Computed values

* SnGeTe2 (Cm), (010) surface, 8.6 Å film: r²SCAN calculated band gap 0.8 eV
* tetragonal La4Mg3Ge (P4/mmm, No. 123): HSE calculated band gap 0.0 eV
* Ir, film with its surfaces parallel to the (0001) planes, approx. thickness 13 Å, Pd instead of the outermost Ir: HSE calculated band gap 0.0 eV
* AlLa6Sb2, film with its surfaces parallel to the (10-10) planes, film thickness ~7 Å, plane indexed on the ordered lattice, Lu replacing the outermost La atoms: BLYP calculated band gap 0.0 eV
* monoclinic Ti2TaHfSe8 (Cm, No. 8): rVV10 calculated band gap 0.0 eV
* monoclinic BiRuSb (P2_1/c, No. 14): HSE12s calculated band gap 0.3 eV
* Al5P4Sb (I-4), (100) surface, 17.7 Å film: r²SCAN calculated band gap 0.9 eV
* trigonal Ni3Ti2Si4 (P-3m1, No. 164), (11-20) face, 5.7 Å slab: HSE12s calculated band gap 0.0 eV
* monoclinic PbInBa2P (P2_1/m, No. 11): BEEF-vdW calculated band gap 0.0 eV
* orthorhombic Au2K2Cs (Cmc2_1, No. 36), (100) face, 7.7 Å slab: HSE calculated band gap 0.0 eV
* orthorhombic Nb2ZrC3 (Immm, No. 71), (010) face, 9.0 Å slab: HSE12s+SOC calculated band gap 0.0 eV
* tetragonal ZrMgO3 (I4/mcm, No. 140): DD-RSH-CAM calculated band gap 4.5 eV